the gas-phase dissociative electron attachment e⁻ + SbH2Ph → SbHPh + H⁻ | PBE0-D3(BJ)//ωB97X-D3(BJ) (remark: not checked against measurements) | thermochemical threshold energy at 0 K: 2.03 eV
methylated amorphous SiO2 (a model of SiOCH), with 2.8 Si-CH3 and 1.4 OH per nm², reaction [C4H9O3P]H* + RuCp2 → [C4H9O3P]Ru(C5H5)* + CpH (RuCp2 = bis(cyclopentadienyl)ruthenium) at a full inhibitor layer of butylphosphonic acid (bound by BuPO3H2 + OH* → PC4H10O3* + H2O; 0.7 per nm²), 1.45 nm² cell | r2SCAN+rVV10 (remark: not checked against measurements; one patch of a glass that a learned potential made; the slab may have a lower form) | transition-state energy (relative to the separated reactants): 1.46 eV | activation barrier (from the adsorbed state): 2.22 eV | reaction energy (from the separated reactants to the adsorbed products): 0.49 eV | reaction energy (from the separated reactants to the separated products): 1.77 eV
the reaction CH3CH2CH2* → CH3CH2CH* + H* on Al-terminated Al3Ta(110) | rev-vdW-DF2 (remark: not checked against measurements) | reaction energy (each species adsorbed separately): 0.58 eV
tetragonal (P42/nmc) Hf0.5Zr0.5O2 with Ti on 6.25% of the cation sites, clamped to the polar phase's (001) plane at +1% biaxial strain, in its own lowest orientation, one quasi-random Hf15Zr15Ti2O64 cell | DFT-LDA (remark: not checked against measurements; the tetragonal cell is distorted, and is tetragonal only on average) | shortest edge of the pseudocubic cell: 5.000 Å | middle edge of the pseudocubic cell: 5.026 Å | longest edge of the pseudocubic cell: 5.237 Å
CuAl [C2/m], antisite disorder, long-range order parameter 0.00, where 1 is ordered and 0 random | DFT (PBEsol) (remark: the lattice partly rebuilt itself on relaxing; a cell changed shape, which a film might not allow; not fully relaxed) | typical distance from Al to the nearest Al: 2.67 Å | typical distance from Al to the nearest Cu: 2.46 Å | typical distance from Cu to the nearest Cu: 2.48 Å
W(110) (clean surface), O atom (bonded to C; one of 3 alike) of intact adsorbed Mo(CO)6, surface concentration Γ = 0.88 nm⁻² | r2SCAN ΔSCF on r2SCAN+rVV10 geometries (remark: its lab check passed, but had no case like this; at best metastable, as a reacted form is lower; a charge-transfer final state, so the main line may lie higher) | core-level O 1s binding energy (from the Fermi level, calibrated to one measured line): 532.82 eV
monoclinic HfO2, nitrogen substituting for oxygen next to hydrogen in an interstitial position, charge -1, spin 1/2, on the O site with 3 Hf at a mean 2.08 Å, about C1 symmetry, nucleus: Hf with 6 O at 2.11 to 2.25 Å, 1 N at 2.15 Å and 1 H at 2.39 Å, with the most spin | DD-PBE0 on HSE06 geometries (remark: this charge is never the stable one) | net spin on the atom (in its Voronoi cell): 0.251 electrons
bare Ru(0001) slab, reaction Si(nPr)Cl3 → SiC3H7* + Cl* + Cl* + Cl* (Si(nPr)Cl3 = trichloro(propyl)silane), 1.01 nm² surface unit cell | rev-vdW-DF2//r2SCAN+rVV10 (remark: not checked against measurements) | reaction energy (from the separated reactants to the adsorbed products, with the surface annealed): -4.14 eV
the gas-phase reaction ZnCl2(PMe3) → ZnCl2 + PMe3 | a collision-limit estimate on ωB97M-V//PBE0-D3(BJ) (remark: not checked against measurements) | log10 of an upper bound on the high-pressure rate constant in s⁻¹ (200 °C): 5.9 | log10 of an upper bound on the high-pressure rate constant in s⁻¹ (300 °C): 7.8 | log10 of an upper bound on the high-pressure rate constant in s⁻¹ (400 °C): 9.1
the gas-phase dissociative electron attachment e⁻ + CClBrI → CBrI + Cl⁻ | PBE0-D3(BJ)//ωB97X-D3(BJ) (remark: not checked against measurements) | thermochemical threshold energy at 0 K: -0.28 eV
amorphous multicomponent oxide with In, Ga and Zn cations in a mole ratio of 2:2:1, O atom (bonded to 3 Ga at 1.79 to 2.08 Å), no defects, quench #4 | LAK on r2SCAN geometries (remark: such values missed their lab check; a learned potential made the glass) | quadrupole coupling C_Q of ¹⁷O: 4.04 MHz
Al(111) (clean surface), surface Al atom (bonded to 8 Al, and to Si of the adsorbate; level with the adsorbate-free surface's top heavy atom) beside the adsorbed product of the step SiMe3* → SiMe2* + Me* (earlier: SiMe3(NMe2) dissociates at its bond to NMe2), surface concentration Γ = 0.91 nm⁻² | PBEsol ΔSCF on r2SCAN+rVV10 geometries (remark: its lab check passed, but had no case like this; the product may have lower forms) | core-level Al 2p3/2 binding energy (from the Fermi level, calibrated to one measured line): 72.70 eV | core-level Al 2p3/2 binding-energy shift (relative to the substrate's own line): 0.06 eV
clean TiN(100), inhibitor layer of butyl(dimethylamino)dimethylsilane (bound by SiMe2(nBu)(NMe2) → SiC8H20N* + ½ H2), 0.6 molecules per nm² in a 1.78 nm² surface cell | r2SCAN+rVV10 (remark: this layer may not form) | fraction of the surface covered by the molecules' van der Waals spheres: 0.33 | diameter of the widest opening: 7.8 Å | mean height of the molecules' top atoms above the surface: 5.5 Å
the aqueous cleavage of the B-O bond of [B(OH)3-OSiH3]⁻ (a cluster model of borosilicate glass) by OH⁻, 3 further explicit waters, etchant at 1 mol/L, dissociative path | r2SCAN-D4/SMD//B3LYP-D4 (remark: this method missed its lab check; the change with temperature is unreliable; continuum solvation is poor at so high a charge) | log10 of the Eyring rate per bond in s⁻¹ (80 °C, 1 mol/L of etchant): 4.5
N_O defect in a-In-Ga-Zn-O with a cation ratio of In:Ga:Zn = 3:1:2, nearest neighbors of the original O atom: Zn (1.93 Å), In (2.17 Å), Zn (2.22 Å), In (2.26 Å), EF = EC, vs. ½N2 and ½O2 | DD-PBE0 (remark: a learned potential made the glass; not checked against measurements, and a related check on crystals missed; a single hole may be bound too weakly; one site in one model) | formation energy (charge 0): 4.80 eV
hexagonal GaN [P6_3mc, no. 186], wurtzite-type, stretched along [10-10] with transverse and shear stresses relaxed to zero | RPBE | true tensile stress (at 1% tensile strain): 2.65 GPa | true tensile stress (at 2.5% tensile strain): 6.55 GPa | true tensile stress (at 5% tensile strain): 12.8 GPa | true tensile stress (at 7.5% tensile strain): 18.5 GPa | true tensile stress (at 10% tensile strain): 23.5 GPa | true tensile stress (at 12.5% tensile strain): 27.6 GPa
Si3Ge (P-4m2) doped with 7.5×10²⁰ cm⁻³ phosphorus (2.08% of the Si sites), ordered alloy, periodic array of neutral dopants, site beside 4 Si, at the undoped r2SCAN lattice, site symmetry -42m, no spin-orbit coupling | HSE06 on r2SCAN geometries (remark: this method missed its lab check; another form is close in energy, and other methods may prefer it) | calculated change in the band gap (undoped host with as many electrons in jellium): -0.038 eV
amorphous In-Ga-O with In:Ga = 1:5, Ga atom (neighbours O at 1.82, 1.85, 1.86 and 1.89 Å; nearest metal Ga at 3.09 Å; 4.36 Å from the defect) at an O vacancy (charge +1; the missing O was bonded to 3 Ga; nearest metals Ga at 1.8 Å, Ga at 2.2 Å, Ga at 2.2 Å, Ga at 2.7 Å and Ga at 3.4 Å) | HSE06 on r2SCAN geometries (remark: a learned potential made the glass; this form is never the stable one in HSE06) | net s spin on the atom (in its PAW sphere): 0.005 electrons | net p spin on the atom (in its PAW sphere): 0.004 electrons | net d spin on the atom (in its PAW sphere): 0.001 electrons
cubic BAs, fluorine substituting for arsenic, off-site F, q = +1, total spin moment 1 μB | HSE06 hybrid DFT (remark: from a small supercell, whose images affect the defect strongly) | on-site force constant of F (softest direction): 2.9 eV/Å² | on-site force constant of F (intermediate direction): 3.0 eV/Å² | on-site force constant of F (stiffest direction): 23.9 eV/Å²
amorphous multicomponent oxide with In, Ga and Zn cations in a mole ratio of 4:1:1, O atom (bonded to 1 In, 1 Ga and 1 Zn; 3.30 Å from the defect) at interstitial H (charge +1; as a hydroxyl; nearest metals In at 2.7 Å, Ga at 2.7 Å, In at 2.7 Å, In at 2.8 Å and In at 2.9 Å) | HSE06 on r2SCAN geometries (remark: such values missed their lab check; a learned potential made the glass) | quadrupole coupling C_Q of ¹⁷O: 5.76 MHz
MnF5(H2O)²⁻ ion in water solution, octahedral coordination, spin multiplicity 5 | ωB97M-V/SMD//B3LYP-D4 with 12 explicit outer waters | total intrinsic atomic orbital charge on the outer waters: -0.41 e
defect complex of Mg_Ga and H near the interface of amorphous Al2O3 on amorphous InGaZnO4, d_int = 2.3 Å (in a-InGaZnO4, from interface #1) | HSE06 hybrid DFT (remark: one site in one model; includes a wider rearrangement of the stack; not checked against measurements) | passivation reaction energy (negative if exothermic) exchanging atoms with H2 molecules (Fermi level at mid-gap of amorphous InGaZnO4): -2.15 eV
Rh(111) (clean surface), Cl atom (bonded to 3 Rh of the surface) of reacted NbCl5 (split into Cl4Nb (on Rh) and Cl (on Rh)), surface concentration Γ = 1.01 nm⁻² | RPBE ΔSCF on r2SCAN+rVV10 geometries (remark: not checked against measurements; other products may be lower) | core-level Cl 2p3/2 binding-energy shift (relative to Cl bonded to Nb in gaseous NbCl5, the mean over its unlike such atoms, after adding the adsorbate-free surface's work function): -2.09 eV
a-Al2O3 with a surface OH coverage of 7.2 per nm², MoO2Cl2 adsorbed on a full inhibitor layer of 1-octanethiol (bound by OctSH + OH* → C8H17S* + H2O; 4.5 per nm²), 1.11 nm² surface unit cell | transition-state theory on optB88-vdW//r2SCAN+rVV10 (remark: not checked against measurements; one patch of a glass that a learned potential made; the slab has a lower form; with estimated vibrations) | log10 of the rate constant of molecular desorption in s⁻¹ (250 °C): 12.9